At the r2SCAN ΔSCF on r2SCAN+rVV10 geometries level, a surface Ni atom (bonded to 4 Si, and to C and Ga of the adsorbate; 0.4 Å above the adsorbate-free surface's top heavy atom) beside intact adsorbed GaEt3 on bare NiSi (010) substrate (Pnma axes, b < a, c) (at a coverage of 0.89/nm²) (remark: its lab check passed, but had no case like this; the thin slab distorts; the surface is metastable, as it has a lower form; partly dissociated, with a bond stretched by over 18%; at best metastable, as a reacted form is lower) shows a core-level Ni 2p3/2 binding-energy shift (relative to the substrate's own line) of -0.53 eV, an initial-state part of the Ni 2p3/2 shift (relative to the substrate's own line) of -0.51 eV and a final-state (screening) part of the Ni 2p3/2 shift (relative to the substrate's own line) of -0.02 eV.